DFT results

crystal  space group  case  functional  remark  zero-phonon line for hole capture in charge state 0 [eV]  E_rel (h⁺ capture at q = 0) [eV]  mean phonon energy ħω for hole capture at q = 0 [meV]  Huang–Rhys factor (lower bound) for hole capture in the 0 charge state  classical barrier ΔEb for non-radiative hole capture in the 0 charge state [eV]  PL peak position for radiative hole capture by the 0 charge state [eV]
Sr3WO6  R-3  Nd on Sr's site  r²SCAN with HSE06 band edges  further charges may be stable  3.75  0.93  78  12.0  2.12  2.81